Computed values

compound, space group, case, functional, remark, result
an extra Ni atom in amorphous La2Si2O7, -, "charge 0, mean over cells' lowest sites", r²SCAN, this method missed its lab check; a learned potential made the glass, nearest-neighbor distance of Ni 1.80 Å
interstitial Ni in amorphous MgAl2O4, -, "charge +1, mean over cells' lowest sites", r²SCAN, this method missed its lab check; a learned potential made the glass, nearest-neighbor distance of Ni 2.00 Å
GaAs (gallium arsenide), "F-43m, #216", "Ga-site Ni impurity at the Lomer edge dislocation with As core, Burgers vector 1/2⟨110⟩, line along ⟨110⟩, glide plane (001), core structure: 5/7 ring, one defect per 16.0 Å of line", r²SCAN, the crystal between the cell's cores is strongly sheared, "d_NN(Ni), bulk, q = -1 2.35 Å; q_Löwdin(Ni), bulk, defect charge -1 0.81 e; Hirshfeld-projected atomic moment of nickel in the bulk for defect charge -1 1.25 μ_B"